Calculated properties

La4Mn3FeSi4 (Pmm2), +1.5% biaxial strain in the (001) plane
functional: DFT-PBEsol
mean density of states in a window of roughly ±0.4 eV centred on EF: 0.928 states/eV per atom
spin polarization near the Fermi level: -37.66 %
maximum spin magnetic moment on a single atom: 1.809 μ_B
energy difference ΔE with respect to the unstrained lattice: 2.512 meV atom⁻¹
direction-averaged in-plane stress σip (positive for tension): 1.233 GPa

B2NP (Cmm2), at 3 GPa
functional: r2SCAN+D3(BJ)
computed lowest direct bandgap: 0.961 eV

SnGeSeTe, freestanding sheet, uniaxial ε = +1.6% along the shortest lattice translation
functional: DFT (LDA)
remark: doubtful
VBM depth below vacuum: 4.21 eV

Mg3Hg3As2P (P-6)
functional: PET-OMat-S (machine-learned potential)
remark: without LO-TO splitting
maximum zone-center phonon frequency (no LO-TO splitting): 261 cm^-1

Al3B3N5Sb (Amm2)
functional: PET-OMAD-S (machine-learned potential)
atomic volume: 13.0 Å^3/atom

SnWO5 (Pm), +1.2% uniaxial strain along [001]
functional: DFT-PBEsol
energy difference ΔE with respect to the unstrained lattice: 0.281 meV atom⁻¹
σ_uniaxial (tensile > 0): 0.921 GPa

TlAsO4 (I-4)
functional: PBE+D3
conduction-band effective mass: 0.52 m₀

AuScSe2 (P3m1), on the lattice of AuInSe2
functional: DFT-PBEsol
mean nearest-neighbour distance: 2.583 Å
Sc-site bond length averaged over the 4 nearest neighbours: 2.631 Å

SrCoMn2O6 (C2/m)
functional: PBE+U
maximum spin magnetic moment on a single atom: 3.660 μ_B

HfNb3Al2C2 (P3m1)
functional: DFT-r2SCAN
atomic volume: 14.9 Å^3/atom

LiAgO (F-43m)
functional: MACE-MPA-0 (machine-learned potential)
formation energy: -0.74 eV/atom

MgHgS2 (P-4m2)
functional: DFT-PBEsol
C13: 51.92 GPa
C33: 65.21 GPa
C44: 24.56 GPa
Poisson's ratio (Voigt–Reuss–Hill average): 0.370
longitudinal sound speed in the polycrystalline material: 4.016 km/s
polycrystalline shear wave velocity: 1.824 km/s